Ni in Fm-3m, no. 225, F bound to a monovacancy, ferromagnetic, equilibrium vacancy concentration, p(F<sub>2</sub>) = 1 bar, assuming no compound formation
functional: RPBE
remark: not checked against measurements
log10 of the fluorine solubility (atoms per host atom) at 100 °C: -10.7
log10 of the fluorine solubility (atoms per host atom) at 400 °C: -7.0
log10 of the fluorine solubility (atoms per host atom) at 800 °C: -5.2

gas-phase reaction CH2CHC(O)CHCHCCH → CH2CHCO + CHCHCCH
functional: a collision-limit estimate on ωB97M-V//PBE0-D3(BJ) with Lindemann falloff
remark: not checked against measurements
decadic logarithm of the maximum rate coefficient in s⁻¹ at 300 °C in 100 Pa of N<sub>2</sub>: -16.0

polar orthorhombic (Pca21) ZrO2 with Sc on 6.25% of the cation sites and F on 3.12% of the anion sites, stress-free, one quasi-random Zr30Sc2O62F2 cell, uniform polarization reversal through the tetragonal structure
functional: r²SCAN+rVV10
V/N<sub>cation</sub> at the transition state: 33.90 Å3
computed electronic band gap (at the transition state): 4.66 eV

(20-23) twin interface in WC-type TaN
functional: PBEsol + Landauer transport
remark: the same calculation in r2SCAN missed its lab check on pure metals' clean boundaries; a lower structure may exist; sensitive to the cell, as the crystal has few channels
specific resistance (resistance × area): 125 fΩ m²
average electron reflection coefficient: 82.5 %
Landauer conductance divided by cross-sectional area: 0.006606 ×10¹⁵ S/m²